Relaxed structures from a DFT study of these cases:
- an O vacancy with added F near the interface of SiO2 on the polar faces of Al0.25Ga0.75N
- an O vacancy near the interface of SiO2 on the polar faces of Al0.25Ga0.75N

They can include metastable forms and reference structures, such as a clean host or a free molecule. Learned potentials proposed many of the starting structures, and made any amorphous part.

A periodic cell (Al20FGa59H6N75O73Si33, charge +2, net moment 1 μB), relaxed in r2SCAN:
267
Lattice="11.4786 0 0 -0.4415 11.4701 0 0.8757 -0.6175 24.9292" pbc="T T T"
N 2.314 8.824 0.435
N 8.529 7.182 0.503
N 4.63 11.067 0.582
N 9.435 4.161 0.708
N 0.196 6.428 0.716
N 5.431 7.938 0.695
N 6.296 4.961 0.805
N 3.332 5.7 0.75
N 7.79 10.328 0.849
N 1.887 0.4 0.857
N 10.38 1.122 0.937
N 7.243 1.919 0.851
N 4.158 2.688 0.906
N 1.058 3.379 0.865
N 10.766 9.557 0.859
Ga 4.1 9.308 1.231
Ga 3.749 0.847 1.311
Ga 8.103 5.426 1.327
Ga 1.944 7.023 1.286
Ga 10.334 7.705 1.251
Ga 7.242 8.522 1.326
Al 1.066 10.052 1.295
Ga 6.804 0.098 1.353
Ga 9.034 2.393 1.425
Ga 11.192 4.689 1.372
Al 5.034 6.202 1.437
Al 0.603 1.643 1.467
Ga 5.93 3.188 1.467
Ga 2.809 3.952 1.45
Al 9.495 10.848 1.453
N 10.306 7.717 3.228
N 4.131 9.228 3.227
N 1.128 9.979 3.209
N 6.797 0.095 3.301
N 3.747 0.858 3.279
N 0.648 1.639 3.331
N 11.202 4.687 3.311
N 8.074 5.454 3.285
N 5.032 6.226 3.315
N 2.002 7.01 3.27
N 7.186 8.483 3.271
N 9.467 10.791 3.325
N 9 2.408 3.365
N 5.934 3.215 3.388
N 2.837 3.992 3.375
Ga 1.973 0.325 3.889
Ga 10.347 1.12 3.947
Al 6.348 4.976 3.941
Al 3.285 5.745 3.933
Ga 0.194 6.48 3.9
Ga 8.55 7.232 3.923
Al 5.451 7.997 3.893
Al 2.408 8.759 3.898
Ga 10.809 9.5 3.881
Ga 7.683 10.279 3.929
Ga 4.596 11.026 3.923
Ga 7.231 1.881 3.971
Ga 4.155 2.652 3.953
Ga 1.059 3.427 3.968
Ga 9.429 4.205 3.957
N 1.967 0.338 5.833
N 6.358 4.97 5.835
N 3.261 5.754 5.833
N 5.446 8.028 5.801
N 2.434 8.736 5.824
N 10.806 9.509 5.83
N 10.346 1.112 5.885
N 7.221 1.84 5.911
N 4.148 2.649 5.892
N 1.024 3.443 5.901
N 9.476 4.213 5.902
N 0.217 6.45 5.875
N 8.559 7.248 5.875
N 7.652 10.309 5.887
N 4.628 11.008 5.889
Al 1.958 6.983 6.445
Al 6.794 0.087 6.492
Ga 3.729 0.839 6.486
Ga 0.647 1.619 6.489
Ga 9.008 2.398 6.475
Ga 5.928 3.183 6.503
Ga 2.813 3.955 6.472
Al 11.216 4.699 6.482
Ga 8.111 5.464 6.533
Ga 5.041 6.245 6.517
Ga 10.34 7.742 6.489
Ga 7.208 8.507 6.515
Al 4.169 9.256 6.466
Ga 1.089 10.029 6.473
Ga 9.462 10.777 6.464
N 1.962 6.957 8.35
N 6.799 0.101 8.392
N 3.708 0.882 8.44
N 0.684 1.573 8.433
N 9.012 2.384 8.404
N 2.844 3.914 8.411
N 11.217 4.668 8.378
N 10.32 7.763 8.445
N 4.211 9.228 8.38
N 1.104 10.089 8.44
N 9.477 10.76 8.404
N 5.903 3.218 8.459
N 8.074 5.438 8.494
N 5.097 6.238 8.516
N 7.176 8.472 8.484
Ga 2.415 8.756 8.947
Ga 10.348 1.095 8.99
Ga 7.241 1.897 9.043
Al 4.152 2.666 8.952
Ga 9.45 4.167 9.043
Ga 3.308 5.681 9.049
Ga 0.166 6.46 8.989
Ga 7.697 10.277 9.017
Ga 4.594 11.039 9.035
Al 1.996 0.364 9.064
Ga 1.069 3.38 9.057
Al 6.355 4.94 9.144
Ga 8.557 7.234 9.129
Ga 10.823 9.534 9.104
Al 5.456 8.004 9.157
N 4.122 2.718 10.789
N 10.332 1.109 10.893
N 0.204 6.476 10.928
N 2.397 8.683 10.885
N 7.734 10.274 10.936
N 2.029 0.394 11.002
N 7.292 1.9 10.998
N 1.025 3.297 11.008
N 9.486 4.085 10.98
N 3.247 5.711 11.04
N 4.57 11.02 11.021
N 6.364 4.913 11.114
N 8.581 7.22 11.083
N 5.38 8.076 11.143
N 10.87 9.568 11.107
Al 1.93 6.955 11.245
Ga 6.822 0.096 11.539
Ga 3.837 0.991 11.539
Al 0.587 1.517 11.583
Al 9.048 2.338 11.599
Ga 5.851 3.061 11.594
Ga 11.256 4.664 11.571
Ga 1.218 10.068 11.632
Ga 9.47 10.813 11.561
Ga 2.797 3.881 11.657
Ga 8.176 5.411 11.7
Ga 7.242 8.53 11.697
Al 3.98 9.342 11.654
Ga 5.017 6.22 11.796
Ga 10.377 7.74 11.788
O 5.088 1.907 13.023
O 2.612 9.886 13.091
O 11.735 0.856 13.172
H 2.841 3.747 13.175
O 6.979 -0.104 13.305
O 9.365 2.093 13.284
O 11.398 5.044 13.334
H 10.554 7.822 13.308
O 8.759 5.096 13.41
O 7.549 8.862 13.467
O 5.097 6.074 13.618
O 9.106 10.979 13.76
Si 10.33 1.005 13.974
Si 7.519 10.354 14.06
Si 10.137 5.127 14.311
O 3.223 7.714 14.322
Si 5.264 2.218 14.629
Si 2.968 9.289 14.61
O 6.456 3.355 14.684
O 4.392 9.998 14.836
Si 4.129 6.447 14.852
O 3.04 5.272 15.116
O 3.846 2.752 15.169
O 10.099 6.477 15.229
O 1.255 3.193 15.294
O 10.205 3.924 15.389
O 10.69 1.384 15.5
O 5.636 0.958 15.56
O 6.914 10.4 15.57
Si 2.722 3.786 15.675
O 7.695 5.668 15.74
O 1.905 9.453 15.809
Si 5.361 10.841 15.827
Si 11.277 2.847 15.929
Si 7.016 4.189 15.967
Si 8.904 6.658 16.299
O 4.906 6.847 16.256
O 8.655 8.262 16.514
O 10.932 9.626 16.625
O 7.934 3.214 16.884
O 5.703 4.492 16.867
Si 0.968 9.316 17.148
O 2.707 3.882 17.266
Si 9.482 9.407 17.336
O 4.828 10.445 17.291
Si 5.416 5.942 17.538
O 11.452 2.84 17.57
O 8.648 10.784 17.594
O 9.275 6.083 17.768
O 1.041 7.845 17.874
O 1.447 10.432 18.235
O 6.742 6.405 18.396
Si 7.816 2.927 18.474
O 4.216 5.708 18.579
Si 3.017 4.612 18.654
O 8.709 1.639 18.834
O 9.847 8.926 18.843
Si 4.89 10.892 18.844
Si 8.434 0.04 18.913
F 6.32 2.59 18.86
O 4.407 0.74 19.043
Si 8.198 5.856 18.959
O 6.868 -0.207 19.09
O 1.73 5.49 19.08
O 8.153 4.27 19.306
Si 1.288 7.031 19.284
O 3.438 3.38 19.604
Si 1.675 -0.397 19.721
O 2.019 1.179 19.807
O 4.434 9.626 19.775
Si 3.517 1.801 19.901
O 2.467 7.822 20.06
O 11.436 6.902 20.214
Si 9.922 9.865 20.176
O 11.202 10.828 20.192
O 8.661 10.856 20.236
O 8.732 6.611 20.284
Si 3.22 9.089 20.714
O 2.188 10.336 20.811
Si 10.073 7.165 21.02
O 9.946 8.752 21.33
O 4.164 1.805 21.389
O 5.865 -0.252 22.043
O 3.619 8.661 22.248
Si 5.073 1.073 22.446
O 10.077 6.474 22.525
O 6.301 1.943 23.131
O 1.582 7.25 23.234
O 6.101 8.617 23.151
O 11.547 4.242 23.289
O 10.175 1.914 23.422
O 5.42 4.001 23.358
O 8.891 4.178 23.366
O 2.815 4.603 23.372
O 7.412 6.204 23.435
O 1.523 0.867 23.503
O 4.777 6.467 23.489
Si 2.671 8.367 23.549
Ga 6.004 10.359 23.543
O 8.187 -0.576 23.567
O 8.664 8.306 23.595
O 10.325 10.327 23.615
O 4.091 0.548 23.655
Ga 1.26 5.52 23.694
Si 9.008 6.742 23.698
O 1.924 9.821 23.677
Si 10.271 3.458 23.824
Ga 7.159 4.201 23.799
Ga 11.259 0.575 23.885
Si 4.249 4.982 23.898
Si 6.151 7.237 23.862
Si 2.664 -0.101 24.029
Si 8.854 9.845 24.005
H 8.136 1.275 24.756
H 5.094 2.124 24.821
H 1.959 2.756 24.768
H 11.584 9.035 24.768

A periodic cell (Al20FGa59H6N75O73Si33, charge +1), relaxed in r2SCAN:
267
Lattice="11.4786 0 0 -0.4415 11.4701 0 0.8757 -0.6175 24.9292" pbc="T T T"
N 2.254 8.861 0.407
N 8.463 7.2 0.468
N 4.571 11.089 0.545
N 9.364 4.172 0.661
N 6.203 4.905 0.702
N 3.253 5.73 0.707
N 0.119 6.463 0.689
N 5.392 7.945 0.665
N 1.872 0.458 0.765
N 7.188 1.915 0.826
N 0.998 3.414 0.816
N 10.73 9.594 0.804
N 7.739 10.332 0.793
N 10.336 1.148 0.9
N 4.099 2.699 0.894
Ga 7.991 5.421 1.227
Ga 1.88 7.047 1.247
Ga 10.261 7.738 1.212
Ga 4.059 9.315 1.178
Al 1.026 10.105 1.244
Ga 6.751 0.097 1.312
Ga 3.71 0.865 1.304
Ga 11.116 4.713 1.319
Ga 7.184 8.527 1.288
Al 0.564 1.671 1.409
Ga 8.974 2.408 1.381
Ga 2.754 3.98 1.4
Al 4.985 6.183 1.351
Al 9.443 10.869 1.396
Ga 5.871 3.182 1.458
N 8 5.457 3.219
N 1.941 7.025 3.235
N 10.243 7.734 3.191
N 7.127 8.494 3.235
N 4.075 9.236 3.19
N 1.073 10.007 3.163
N 6.739 0.098 3.268
N 3.693 0.866 3.265
N 0.599 1.651 3.281
N 8.938 2.415 3.325
N 2.779 4.003 3.335
N 11.138 4.697 3.265
N 4.976 6.224 3.256
N 9.407 10.804 3.273
N 5.874 3.213 3.375
Al 5.391 7.993 3.842
Ga 10.749 9.516 3.83
Ga 1.916 0.343 3.861
Ga 10.292 1.135 3.893
Ga 7.173 1.883 3.943
Ga 4.094 2.666 3.929
Ga 1.002 3.443 3.922
Ga 9.358 4.218 3.905
Al 6.286 4.98 3.902
Al 3.232 5.755 3.888
Ga 0.133 6.49 3.852
Ga 8.481 7.229 3.869
Al 2.351 8.772 3.853
Ga 7.626 10.283 3.888
Ga 4.542 11.027 3.894
N 1.909 0.344 5.811
N 10.287 1.12 5.832
N 6.294 4.968 5.805
N 3.206 5.754 5.798
N 0.16 6.451 5.831
N 8.489 7.24 5.826
N 5.384 8.022 5.761
N 2.375 8.739 5.788
N 10.743 9.514 5.784
N 7.588 10.31 5.849
N 7.158 1.843 5.885
N 4.089 2.652 5.873
N 0.972 3.449 5.859
N 9.412 4.216 5.857
N 4.567 11.008 5.867
Ga 0.58 1.631 6.444
Ga 8.948 2.4 6.44
Al 11.154 4.697 6.436
Al 1.901 6.979 6.404
Ga 10.271 7.736 6.423
Al 4.114 9.251 6.431
Ga 1.026 10.027 6.423
Ga 9.396 10.788 6.409
Al 6.735 0.091 6.463
Ga 3.676 0.846 6.462
Ga 5.869 3.187 6.492
Ga 2.758 3.959 6.451
Ga 8.047 5.458 6.507
Ga 4.984 6.242 6.496
Ga 7.146 8.503 6.475
N 11.158 4.66 8.327
N 1.911 6.948 8.316
N 9.401 10.773 8.348
N 6.732 0.105 8.364
N 3.65 0.881 8.433
N 0.614 1.583 8.391
N 8.946 2.38 8.368
N 2.797 3.909 8.4
N 10.244 7.746 8.373
N 7.11 8.465 8.449
N 4.157 9.213 8.354
N 1.033 10.077 8.402
N 5.839 3.217 8.46
N 8.003 5.423 8.468
N 5.039 6.227 8.506
Ga 0.095 6.455 8.927
Ga 2.362 8.744 8.896
Al 1.916 0.367 8.977
Ga 10.278 1.101 8.957
Ga 7.183 1.899 9.034
Al 4.099 2.67 8.968
Ga 1.012 3.393 9.024
Ga 9.392 4.157 9.018
Ga 3.255 5.675 9.047
Ga 10.714 9.517 8.999
Ga 7.626 10.273 8.971
Ga 4.543 11.021 9.006
Ga 8.489 7.213 9.09
Al 5.404 7.985 9.149
Al 6.297 4.935 9.164
N 4.072 2.689 10.834
N 1.932 0.365 10.933
N 10.284 1.112 10.871
N 9.421 4.088 10.937
N 0.134 6.478 10.853
N 2.334 8.687 10.854
N 7.661 10.274 10.888
N 7.241 1.892 10.993
N 0.991 3.309 10.975
N 8.52 7.197 11.038
N 10.742 9.544 10.996
N 4.513 10.986 11.006
N 3.184 5.709 11.057
N 6.296 4.903 11.159
Al 1.85 6.944 11.202
N 5.336 8.037 11.155
Ga 1.066 10.024 11.336
Ga 3.74 0.925 11.396
Ga 6.769 0.088 11.522
Al 0.533 1.551 11.528
Ga 11.186 4.666 11.517
Ga 9.396 10.825 11.498
Al 9.008 2.356 11.572
Ga 7.216 8.512 11.649
Ga 5.81 3.041 11.659
Ga 2.729 3.874 11.699
Ga 8.161 5.376 11.712
Ga 10.3 7.717 11.724
Al 3.949 9.289 11.695
Ga 4.955 6.189 11.865
O 11.777 1.055 13.179
O 5.162 1.999 13.157
H 2.786 3.767 13.234
H 10.55 7.851 13.23
O 2.972 9.516 13.199
O 6.982 -0.146 13.287
O 9.33 2.151 13.273
O 11.433 5.124 13.259
O 8.751 5.187 13.428
O 7.665 8.875 13.392
O 9.179 11.051 13.645
O 4.881 6.016 13.728
Si 10.356 1.114 13.945
Si 7.628 10.369 13.97
Si 10.153 5.203 14.227
Si 5.351 2.148 14.765
Si 3.155 9.173 14.787
O 6.448 3.354 14.937
O 3.207 7.572 14.993
O 4.586 9.838 15.094
Si 4.18 6.293 15.152
O 10.142 6.53 15.202
O 10.352 4.001 15.304
O 3.874 2.523 15.397
O 10.691 1.437 15.503
O 7.174 10.415 15.522
O 5.767 0.854 15.648
O 3.172 5.063 15.633
O 1.954 9.66 15.777
Si 5.629 10.752 15.909
O 1.3 3.108 16.007
Si 2.839 3.548 16.016
O 7.82 5.573 15.982
Si 11.146 2.885 16.118
Si 7.19 4.064 16.192
Si 9.029 6.659 16.348
O 5.154 6.572 16.464
O 8.739 8.258 16.604
O 10.941 9.799 16.627
O 8.227 3.013 16.842
Si 1.007 9.553 17.097
O 6.001 4.266 17.29
Si 9.544 9.434 17.398
O 5.394 10.263 17.427
O 10.683 2.964 17.679
O 8.631 10.74 17.746
O 3.193 3.58 17.768
Si 5.686 5.77 17.791
O 9.556 6.158 17.801
O 1.064 8.107 17.879
O 1.516 10.695 18.149
Si 9.128 2.947 18.194
O 3.965 2.452 18.356
O 1.829 5.692 18.603
O 7.006 6.29 18.596
O 4.477 5.652 18.884
O 10.038 8.968 18.879
O 8.864 1.589 19.005
Si 3.111 4.834 18.981
Si 8.525 5.787 18.997
Si 5.243 10.571 18.985
Si 8.586 0.015 19.122
F 4.56 0.227 19.069
O 8.679 4.176 19.167
Si 1.336 7.153 19.162
O 7.035 -0.216 19.463
Si 1.894 -0.33 19.716
O 4.724 9.292 19.823
O 2.219 1.243 19.96
Si 3.438 2.288 20.023
O 2.588 7.745 19.985
O 2.951 3.838 20.23
O 11.606 6.8 20.196
Si 10.181 9.857 20.24
O 11.444 10.847 20.244
O 8.96 6.559 20.336
O 8.91 10.827 20.385
O 2.451 10.282 20.641
Si 3.383 8.966 20.696
O 4.588 1.98 21.093
Si 10.282 7.12 21.085
O 10.28 8.711 21.352
O 5.658 -0.276 22.038
O 3.635 8.53 22.227
Si 5.238 1.231 22.405
O 10.155 6.458 22.588
O 6.477 1.946 23.172
O 5.27 4.112 23.244
O 1.465 7.374 23.244
O 6.118 8.66 23.152
O 11.473 4.263 23.269
O 2.712 4.768 23.314
O 1.469 0.903 23.43
O 10.131 1.931 23.358
O 8.758 4.141 23.351
O 7.393 6.272 23.362
O 8.15 -0.555 23.51
O 4.005 0.912 23.492
O 4.706 6.577 23.512
O 8.73 8.34 23.487
Si 2.652 8.406 23.529
O 2.082 9.944 23.537
Ga 5.958 10.409 23.483
O 10.288 10.371 23.578
Ga 6.99 3.717 23.669
Ga 1.136 5.609 23.667
Si 8.952 6.755 23.654
Si 10.177 3.476 23.773
Si 4.17 5.078 23.839
Si 6.144 7.25 23.816
Si 2.708 0.037 23.923
Ga 11.221 0.612 23.851
Si 8.816 9.866 23.948
H 8.044 1.268 24.728
H 1.898 2.798 24.72
H 11.538 9.054 24.711
H 5.017 2.111 24.805

A periodic cell (Al20FGa59H6N75O73Si33, charge +1), relaxed in HSE06:
267
Lattice="11.4786 0 0 -0.4415 11.4701 0 0.8757 -0.6175 24.9292" pbc="T T T"
N 2.261 8.864 0.419
N 8.465 7.206 0.475
N 4.575 11.094 0.559
N 9.367 4.177 0.672
N 6.204 4.906 0.71
N 3.257 5.733 0.715
N 0.125 6.466 0.702
N 5.395 7.949 0.678
N 1.877 0.46 0.78
N 7.189 1.919 0.84
N 1.001 3.416 0.829
N 10.734 9.595 0.816
N 7.739 10.333 0.813
N 10.337 1.155 0.914
N 4.101 2.7 0.903
Ga 7.991 5.425 1.229
Ga 10.265 7.74 1.219
Ga 4.062 9.319 1.187
Ga 6.753 0.101 1.324
Ga 3.714 0.867 1.317
Ga 11.119 4.715 1.326
Ga 1.885 7.051 1.254
Ga 7.186 8.527 1.296
Al 1.03 10.107 1.251
Al 0.566 1.672 1.419
Ga 8.974 2.413 1.39
Ga 2.758 3.982 1.406
Al 4.987 6.185 1.358
Al 9.447 10.873 1.402
Ga 5.871 3.186 1.466
N 7.999 5.458 3.221
N 1.941 7.025 3.24
N 10.242 7.734 3.196
N 7.127 8.494 3.24
N 4.075 9.238 3.196
N 1.074 10.006 3.17
N 6.737 0.099 3.277
N 3.693 0.868 3.275
N 0.6 1.652 3.289
N 8.936 2.418 3.331
N 2.779 4.005 3.34
N 11.137 4.7 3.271
N 4.975 6.225 3.26
N 9.407 10.805 3.279
N 5.873 3.214 3.382
Al 5.39 7.994 3.844
Ga 10.748 9.515 3.83
Ga 1.917 0.342 3.863
Ga 10.29 1.136 3.891
Ga 7.173 1.885 3.947
Ga 4.093 2.669 3.935
Ga 1.001 3.447 3.923
Ga 9.357 4.22 3.907
Al 6.286 4.981 3.904
Al 3.232 5.757 3.891
Ga 0.133 6.491 3.854
Ga 8.478 7.228 3.872
Al 2.353 8.771 3.857
Ga 7.623 10.284 3.888
Ga 4.542 11.027 3.899
N 1.906 0.343 5.813
N 10.283 1.119 5.83
N 6.291 4.967 5.805
N 3.205 5.752 5.8
N 0.157 6.45 5.831
N 8.485 7.239 5.826
N 5.382 8.02 5.761
N 2.372 8.737 5.79
N 10.739 9.512 5.783
N 7.584 10.308 5.848
N 7.154 1.843 5.886
N 4.085 2.651 5.877
N 0.97 3.448 5.858
N 9.408 4.216 5.857
N 4.563 11.007 5.869
Ga 0.575 1.631 6.436
Ga 8.945 2.399 6.437
Ga 2.754 3.958 6.449
Al 11.151 4.695 6.433
Al 1.899 6.976 6.402
Ga 10.267 7.734 6.419
Al 4.113 9.247 6.427
Ga 1.022 10.024 6.417
Ga 9.392 10.788 6.403
Al 6.732 0.089 6.46
Ga 3.673 0.845 6.461
Ga 5.865 3.187 6.49
Ga 8.043 5.457 6.504
Ga 4.981 6.241 6.492
Ga 7.142 8.502 6.472
N 11.152 4.657 8.322
N 1.907 6.945 8.315
N 4.153 9.208 8.348
N 9.392 10.77 8.339
N 6.726 0.102 8.358
N 3.644 0.877 8.432
N 0.605 1.583 8.381
N 8.94 2.378 8.362
N 2.792 3.907 8.396
N 10.236 7.741 8.366
N 7.105 8.462 8.443
N 1.025 10.071 8.395
N 5.833 3.216 8.456
N 7.997 5.42 8.463
N 5.035 6.223 8.499
Ga 10.27 1.097 8.944
Ga 0.089 6.452 8.915
Ga 2.359 8.741 8.885
Al 1.903 0.364 8.957
Ga 7.178 1.898 9.026
Al 4.094 2.669 8.962
Ga 1.007 3.39 9.014
Ga 9.385 4.154 9.01
Ga 3.254 5.672 9.04
Ga 10.702 9.512 8.986
Ga 7.618 10.271 8.963
Ga 4.541 11.012 8.993
Ga 8.48 7.209 9.084
Al 5.4 7.98 9.142
Al 6.292 4.933 9.162
N 4.066 2.68 10.829
N 0.129 6.474 10.838
N 2.323 8.687 10.844
N 1.914 0.357 10.908
N 10.274 1.105 10.855
N 9.415 4.086 10.928
N 7.651 10.272 10.877
N 7.234 1.888 10.981
N 0.982 3.306 10.963
N 3.179 5.707 11.045
N 8.511 7.192 11.029
N 10.726 9.54 10.978
N 4.503 10.978 10.993
N 5.331 8.03 11.144
N 6.289 4.899 11.156
Al 1.844 6.941 11.178
Ga 3.715 0.909 11.335
Ga 1.045 10.018 11.297
Ga 6.759 0.085 11.511
Al 0.519 1.547 11.505
Ga 11.179 4.663 11.508
Ga 9.385 10.823 11.488
Al 9.003 2.353 11.553
Ga 7.209 8.512 11.636
Ga 5.806 3.037 11.654
Ga 2.72 3.87 11.684
Ga 8.156 5.372 11.706
Ga 10.293 7.712 11.707
Al 3.943 9.277 11.684
Ga 4.946 6.186 11.859
O 11.771 1.036 13.15
O 5.188 2.038 13.165
O 9.338 2.152 13.25
H 2.777 3.767 13.223
O 11.424 5.134 13.244
H 10.55 7.849 13.216
O 2.993 9.465 13.199
O 6.97 -0.153 13.273
O 8.754 5.188 13.421
O 7.659 8.882 13.376
O 9.165 11.056 13.622
O 4.863 6.025 13.723
Si 10.356 1.111 13.92
Si 7.617 10.371 13.955
Si 10.154 5.205 14.219
Si 5.362 2.165 14.767
Si 3.163 9.162 14.791
O 6.448 3.372 14.959
O 3.229 7.572 15.039
O 4.57 9.866 15.101
Si 4.186 6.283 15.16
O 10.138 6.526 15.199
O 10.374 4.004 15.292
O 3.881 2.524 15.401
O 10.702 1.44 15.472
O 7.168 10.417 15.506
O 5.782 0.868 15.64
O 3.176 5.055 15.637
O 1.95 9.649 15.768
Si 5.629 10.766 15.902
O 1.31 3.099 16.007
Si 2.845 3.543 16.02
O 7.823 5.574 15.991
Si 11.155 2.88 16.103
Si 7.2 4.066 16.208
Si 9.032 6.656 16.349
O 5.17 6.536 16.467
O 8.748 8.253 16.604
O 10.948 9.788 16.628
O 8.248 3.018 16.834
Si 1.014 9.546 17.093
O 6.029 4.252 17.324
Si 9.552 9.429 17.396
O 5.402 10.277 17.421
O 10.693 2.947 17.663
O 8.643 10.736 17.738
O 3.197 3.57 17.78
Si 5.696 5.754 17.804
O 9.556 6.158 17.8
O 1.077 8.11 17.89
O 1.52 10.696 18.138
Si 9.143 2.942 18.185
O 3.951 2.472 18.359
O 1.832 5.694 18.619
O 7.012 6.279 18.61
O 4.479 5.64 18.886
O 10.038 8.967 18.877
O 8.864 1.585 18.988
Si 3.111 4.83 18.987
Si 8.533 5.777 18.997
Si 5.254 10.57 18.979
Si 8.596 0.012 19.109
F 4.584 0.232 19.072
O 8.701 4.169 19.161
Si 1.345 7.157 19.172
O 7.054 -0.238 19.461
Si 1.901 -0.336 19.703
O 4.73 9.295 19.819
O 2.223 1.236 19.952
Si 3.435 2.286 20.022
O 2.601 7.742 19.989
O 2.944 3.833 20.232
O 11.614 6.82 20.208
Si 10.185 9.858 20.232
O 11.458 10.831 20.236
O 8.973 6.545 20.333
O 8.93 10.843 20.373
O 2.458 10.278 20.625
Si 3.391 8.966 20.694
O 4.575 1.981 21.101
Si 10.28 7.126 21.086
O 10.261 8.717 21.348
O 5.669 -0.26 22.057
O 3.633 8.541 22.228
Si 5.231 1.24 22.414
O 10.145 6.475 22.591
O 6.458 1.967 23.184
O 5.286 4.151 23.241
O 6.116 8.669 23.177
O 11.468 4.285 23.284
O 2.724 4.773 23.328
O 1.483 7.375 23.264
O 10.148 1.946 23.37
O 8.76 4.148 23.369
O 7.393 6.285 23.375
O 8.155 -0.549 23.54
O 1.473 0.899 23.457
O 4.005 0.911 23.503
O 4.701 6.598 23.535
O 8.725 8.349 23.506
Si 2.666 8.409 23.54
Ga 5.965 10.419 23.497
O 2.097 9.945 23.559
O 10.288 10.375 23.616
Ga 6.992 3.728 23.674
Ga 1.151 5.612 23.68
Si 8.951 6.766 23.663
Si 10.181 3.488 23.785
Si 4.178 5.093 23.849
Si 6.146 7.258 23.832
Si 2.713 0.037 23.942
Ga 11.223 0.617 23.865
Si 8.816 9.87 23.974
H 8.045 1.268 24.745
H 1.9 2.79 24.735
H 11.542 9.062 24.725
H 5.022 2.105 24.816
